DFT results

Compound  Symmetry  Case  Theory  Remark  Result
amorphous Ta2O5 with 4.7×10¹⁴ OH/cm²  -  reaction O-H* + MoCl5 → O-MoCl4* + HCl at a full inhibitor layer of butylphosphonic acid (bound by BuPO3H2 + OH* → PC4H10O3* + H2O; 4.7 per nm²), less one molecule per cell,, 1.27 nm² supercell  rev-vdW-DF2//r2SCAN+rVV10  not checked against measurements; from a constrained structure, not a true saddle; one patch of a glass that a learned potential made; the reference layer relaxed to a lower form; the slab has a lower form  transition-state energy (relative to the separated reactants) 1.39 eV; activation barrier (from the adsorbed state) 2.32 eV; shift of the transition-state energy by the inhibitor (inhibited less uninhibited surface, each at its best site) 3.33 eV
CHNCC on the mixed aluminum/cobalt-terminated CoAl (110) surface  -  -  RPBE//rev-vdW-DF2  the same calculation in rev-vdW-DF2 missed its lab check  formation energy (against CH4(g), NH3(g) and H2(g)) 6.26 eV
reaction [TiF(OH)3(H2O)2] + HF ⇌ [TiF2(OH)2(H2O)2] + H2O in aqueous solution  -  -  ωB97M-V/SMD//B3LYP-D4 with no outer waters  not checked against measurements, and ωB97M-V/SMD's mean absolute error on binding constants is 8.1 log units  log10 of the equilibrium constant at 25 °C 10.3; standard Gibbs energy of reaction at 25 °C -59.1 kJ/mol
normal-density SiO2 continuous random network generated by bond switching  -  one H2O molecule  transition-state theory on r2SCAN on r2SCAN+rVV10 geometries  not checked against measurements; the glass is a bond-switching model; may hold only below about 10^4 Pa; uncertain by an order of magnitude or more; a real film may be far more permeable; in some cells a lower path may be missing  log10 of the permeability in mol/(m s Pa) (dilute gas, 25 °C, median over 5 cells) -21.4
gas-phase dissociative ionization e⁻ + SbEt → Sb + C2H5⁺ + 2 e⁻  -  -  r2SCAN-D4//ωB97X-D3(BJ)  not checked against measurements  thermochemical threshold energy at 0 K 10.09 eV
β-Si3N4  P6_3/m  nitrogen interstitial (N_i), spin state with total moment 0 μB for defect charge -1 and 1 μB for defect charge -2, metastable form of the defect at charge -1  HISS  one charge is never the lowest (negative U); such values missed their lab check  vertical photoionization energy (electron release from charge -2) 4.39 eV; vertical emission energy if radiative (hole capture at charge -2) 2.24 eV
gas-phase reaction Sn(tBu)Cl3 → SnHCl3 + Me2C=CH2  -  -  ωB97M(2)//PBE0-D3(BJ)  not checked against measurements  reaction enthalpy at 298 K 122.1 kJ/mol
amorphous Al2O3 with 7.2×10¹⁴ OH/cm²  -  MoCl5 adsorbed on a full inhibitor layer of acetylacetone (enol) (bound by Hacac + OH* → C5H7O2* + H2O; 3.6 per nm²), less one molecule per cell,, 1.11 nm² supercell, gas pressure 10 Pa  transition-state theory on optB88-vdW//r2SCAN+rVV10  not checked against measurements; a better pose may have been missed; one patch of a glass that a learned potential made; the adsorbed precursor has a lower state, perhaps behind a barrier; the slab has a lower form; with estimated vibrations  log10 of the equilibrium fractional coverage by the intact molecule, ignoring reactions (400 °C) -6.7
fluorine-passivated β-Ga2O3(010) with 11.6 fluorine atoms per nm²  -  reaction Ga(HCOO)* + 2 F* → Ga vacancy + GaF2(HCOO)(g) at a top Ga atom (originally bonded to 3 F and 2 O), 1.37 nm² surface cell  RPBE//r2SCAN+rVV10  not checked against measurements; the surface is metastable, as it has a lower form  desorption energy of the etch product 2.43 eV
ZrO2:Ti (Pca2₁, Ti on 6.25% of cation sites)  -  epitaxial constraint: polar phase (001), biaxial strain +1%, orientation of lowest energy for this phase, 1 SQS, Zr30Ti2O64  PBEsol  not checked against measurements  shortest edge of the pseudocubic cell 5.009 Å; middle edge of the pseudocubic cell 5.080 Å; longest edge of the pseudocubic cell 5.301 Å
SiI2(ads) on TiSi2(111) (C54 phase, Si termination) with a precoverage of 17.6 Si/nm²  -  surface cell area 1.36 nm²  RPBE//rev-vdW-DF2  the same calculation in rev-vdW-DF2 missed its lab check on clean surfaces; the surface itself rearranges; the layer rearranges into a lower form than its reference; the layer has a lower arrangement that the search missed; the search may have missed a lower arrangement of the layer  adsorption energy (negative if bound) -2.28 eV
W(cyclo[CCHCHCHCHCH])(C6H6) adsorbed on W(110)  -  -  RPBE//rev-vdW-DF2  the same calculation in rev-vdW-DF2 missed its lab check  formation energy (against W(s), CH4(g) and H2(g)) 13.71 eV
RuAl  Pm-3m  free-standing (111) nanofilm (thickness 1.12 nm), thickness 13 atomic layers, two Al-terminated surfaces, plus an ordered top-side H adlayer, areal density 6.5 at./nm², T = 300 K, I ∥ [10-1]  RPBE on rescaled r2SCAN geometries  not checked against measurements  ballistic conductance per width 11.3 G₀/nm; ballistic conductance per cross-sectional area 0.770 ×10¹⁵ S/m²; ratio to the bulk's ballistic conductance per area 0.580; ratio to the bulk's conductivity (at the same constant relaxation time) 0.327; ratio to the clean film's ballistic conductance (along the same crystal direction) 1.06
amorphous InGaZnO4 (cooled at 3 K/ps)  -  H atom (neighbours Ga at 1.59 Å (which has 3 O), Zn at 1.84 Å (4 O); nearest O at 2.49 and 2.59 Å) at an O vacancy holding one H (charge -1; as H on metal; the missing O was bonded to 2 Ga and 2 Zn; nearest metals Zn at 1.3 Å, Zn at 1.6 Å, Ga at 2.3 Å, In at 2.8 Å and Ga at 3.2 Å)  r²SCAN  such values missed their lab check, which had only other elements; a learned potential made the glass; it may ionize in a larger cell; metals trap two of the electrons, and in HSE06 such forms are almost never as stable as charge +1  quadrupole coupling C_Q of ²H 0.086 MHz; field-gradient asymmetry η 0.05
one Cr atom on free-standing monolayer 1H-MoSe2 with two neighbouring empty Se columns  -  -  r2SCAN+rVV10  this method missed its lab check  binding energy (at its deepest site, against the free atom, positive if bound) 3.24 eV; energy relative to the free atom (at the transition state for passing through) -2.81 eV; energy relative to bulk Cr (at its deepest site) 0.51 eV; energy relative to bulk Cr (at the transition state for passing through) 0.93 eV; energy relative to an adatom on the pristine sheet (at its deepest site) -2.09 eV; energy relative to an adatom on the pristine sheet (at the transition state for passing through) -1.66 eV
conversion of HF and GeF2(GeH3)2 to GeF3(GeH3) and GeH4 in an aqueous medium  -  undissociated solutes at 1 mol L⁻¹ in pure water, no explicit solvent molecules  DLPNO-CCSD(T)/CBS//B3LYP-D4 plus ωB97M-V/SMD solvation  checked against only a few measurements; the continuum hydrates HF too weakly  Gibbs energy of reaction at 25 °C -35.2 kJ/mol
gaseous ZrCp(NH2)2  -  name: diamido(cyclopentadienyl)zirconium  binary-encounter-Bethe (BEB) theory on Hartree-Fock orbitals with an ωB97M-V threshold  not checked against measurements; Hartree-Fock's electronic state may differ from DFT's  electron-impact ionization rate coefficient (Maxwellian electrons, kT = 2 eV) 1.9e-15 m³/s; electron-impact ionization rate coefficient (Maxwellian electrons, kT = 3 eV) 9e-15 m³/s; electron-impact ionization rate coefficient (Maxwellian electrons, kT = 5 eV) 4e-14 m³/s; electron-impact ionization rate coefficient (Maxwellian electrons, kT = 10 eV) 1.7e-13 m³/s
zinc-blende GaAs  F-43m  zinc interstitial (Zn_i)  HSE06  a lower state may be missing; this method missed its lab check  highest stable charge 2 e; lowest stable charge 0.00 e
Al7BN8  Cm  zinc interstitial (Zn_i), alloy with an ordered atomic arrangement  DD-RSH-CAM  a lower state may be missing; the guest may have taken a host atom's site; this method missed its lab check on levels  emission width at 300 K (hole capture at charge +1) 0.87 eV
amorphous InGaO_x (In/Ga = 1/1)  -  O atom (bonded to 1 In and 2 Ga; 3.78 Å from the defect) at interstitial H (charge +1; as a hydroxyl; nearest metals Ga at 2.4 Å, In at 2.6 Å, Ga at 2.9 Å, In at 3.0 Å and In at 3.2 Å)  r²SCAN  not checked against measurements; a learned potential made the glass; without the cell's charged background, about 0.2 eV higher per unit of positive charge; with the core hole its sign may differ  initial-state O 1s binding-energy shift (relative to its element's mean in the defect-free film) 0.12 eV; initial-state O 1s binding-energy shift (relative to the same atom without the defect) 0.02 eV
m-HfO2  -  fluorine–hydrogen complex (F_O–H_i), charge -1, spin 1/2, on the O site with 3 Hf at a mean 2.08 Å, about C1 symmetry, nucleus: Hf with 7 O at 2.05 to 2.26 Å, 3.41 Å from the atom with the most spin  r2SCAN on HSE06 geometries  hardly checked against measurements for such a metal; this charge is never the stable one; the orbital term is left out, and may be large; the isotropic part lacks core polarization  isotropic ¹⁷⁷Hf hyperfine coupling a 22.9 MHz; axial ¹⁷⁷Hf hyperfine coupling b (A∥ = a + 2b) -0.55 MHz
isolated Zn⁰–Au⁰ atom pair  -  interaction energy as a fraction of the bare internuclear repulsion, lowest state identified  scalar-relativistic r2SCAN  not checked against measurements  screening function (0.8 Å apart) 0.0114; screening function (0.9 Å apart) 0.00782; screening function (1 Å apart) 0.00545; screening function (1.1 Å apart) 0.00382; screening function (1.2 Å apart) 0.00264; screening function (1.3 Å apart) 0.00180
amorphous In-Ga-Zn-O (In:Ga:Zn = 2:1:2)  -  O atom (neighbours Ga at 1.88 Å (which has 5 O), Zn at 1.99 Å (4 O), In at 2.09 Å (5 O)), defect-free quenched configuration #1, spectral broadening 1 eV, measured ZnO peak used as the energy calibration standard  r2SCAN with half a core hole  not checked against measurements; a learned potential made the glass  peak cross-section of the O K-edge absorption (1st of 2 peaks) 1.05 Mb; peak cross-section of the O K-edge absorption (2nd of 2 peaks) 0.74 Mb
perovskite-phase BaZrO3  -  (001) film at +2% biaxial strain, space group Fmmm, pseudocubic axes a ≤ b  r2SCAN+rVV10  this method missed its lab check; r2SCAN+rVV10 missed a lab check of how strain shifts anatase's soft mode  soft-mode frequency along a 91 cm-1; soft-mode frequency along b 87 cm-1; soft-mode frequency along c 107 cm-1; soft-mode share of the ionic permittivity along a 0.73; soft-mode share of the ionic permittivity along b 0.77; soft-mode share of the ionic permittivity along c 0.46
α-AlF3 (11-20) surface  -  reaction Al* + 3 F* + pyridine(g) → Al vacancy + AlF3(py)(g) (py = pyridine) at a top Al atom (originally bonded to 5 F), 1.39 nm² surface cell  r2SCAN+rVV10  not checked against measurements  overall reaction energy per atom removed 2.27 eV
TiN(100) (clean surface)  -  reaction Hf(NO3)4 → HfN3O9* + NO3* (in which further bonds part too), 1.16 nm² supercell  RPBE//r2SCAN+rVV10  not checked against measurements; other bonds change too  reaction energy (from the separated reactants to the adsorbed products) -4.71 eV
bulk diffusion of C in Rh  -  -  PBEsol  the same calculation in r2SCAN missed its lab check  migration barrier of the interstitial C 1.82 eV
elementary step *NiI → *Ni + *I on the Si-terminated (111) surface of NiSi2  -  -  rev-vdW-DF2  -  Ni-I distance in the transition state (breaking bond) 4.40 Å; magnitude of the transition state's imaginary frequency (rigid slab) 43 cm-1; net Bader charge on the adsorbate in the transition state -0.62 e; zero-point correction to the forward barrier 0.00 eV
F atom loss from gaseous GaF2I to form GaFI  -  -  r2SCAN-D4//ωB97X-D3(BJ)  not checked against measurements  bond dissociation energy at 0 K 5.01 eV
single Cu adatom at a B-type step on Cu(111) with Mg in every other edge site  -  -  r2SCAN+rVV10  this method missed its lab check on metal adatoms; the added element's arrangement is assumed; one such structure, met by chance  adsorption energy from the free atom, once it has entered or rearranged the surface -4.142 eV
gas-phase reaction Ti(N(CH3)2)2Cl2 → Ti(CH3NCH2)(N(CH3)2)Cl2 + H  -  -  a collision-limit estimate on PBE0-D3(BJ) with Lindemann falloff  not checked against measurements  log10 of an upper bound on the rate constant in s⁻¹ (300 °C, in 100 Pa of N2) -12.8
gas-phase dissociative ionization e⁻ + AsH2(SMe) → AsH2 + SMe⁺ + 2 e⁻  -  -  ωB97M-V//ωB97X-D3(BJ)  not checked against measurements  thermochemical threshold energy at 0 K 11.62 eV